* gas-phase dissociation AsCl2(NHMe) → AsCl(NHMe) + Cl: r2SCAN-D4//ωB97X-D3(BJ) (remark: not checked against measurements) BDE(0 K) 3.33 eV
* vapor-phase elimination of atomic Cl from LuCl2 to give LuCl: CCSD(T)//ωB97X-D3(BJ) (remark: not checked against measurements) BDE(0 K) 4.34 eV
* gas-phase dissociation CF3C≡CF → CF3CC + F, parent molecule: tetrafluoropropyne: B2GP-PLYP-D3(BJ)//ωB97X-D3(BJ) (remark: not checked against measurements) BDE(0 K) 5.70 eV
* vapor-phase elimination of atomic Cl from TaCl(NH2) to give Ta(NH2): PBE0-D3(BJ)//ωB97X-D3(BJ) (remark: not checked against measurements; a ground state's spin is unsure) BDE(0 K) 5.00 eV
* loss of the allyl radical from gaseous Zn(C3H5): r2SCAN-D4//ωB97X-D3(BJ) (remark: not checked against measurements) BDE(0 K) 0.11 eV
* the gas-phase dissociation TeH(SiH3) → TeH + SiH3: B2GP-PLYP-D3(BJ)//ωB97X-D3(BJ) (remark: not checked against measurements) BDE(0 K) 2.62 eV
* gas-phase dissociation Cu(dmap) → Cu + dmap, dmap: 1-dimethylamino-2-propoxo: B2GP-PLYP-D3(BJ)//ωB97X-D3(BJ) (remark: not checked against measurements) BDE(0 K) 3.26 eV
* vapor-phase elimination of atomic F from IrOF3 to give IrOF2: ωB97M-V//ωB97X-D3(BJ) (remark: not checked against measurements) BDE(0 K) 2.83 eV
* vapor-phase elimination of atomic I from SiHClI2 to give SiHClI: ωB97M-V//ωB97X-D3(BJ) (remark: not checked against measurements) BDE(0 K) 3.02 eV
* gas-phase dissociation SnH3(iPr) → SnH3 + iPr: r2SCAN-D4//ωB97X-D3(BJ) (remark: not checked against measurements) BDE(0 K) 2.26 eV
* vapor-phase elimination of atomic H from TaHF to give TaF: CCSD(T)//ωB97X-D3(BJ) (remark: not checked against measurements; a ground state's spin is unsure; spin-contaminated) BDE(0 K) 2.65 eV
* the gas-phase dissociation ZnBr2 → ZnBr + Br: PBE0-D3(BJ)//ωB97X-D3(BJ) (remark: not checked against measurements) BDE(0 K) 3.78 eV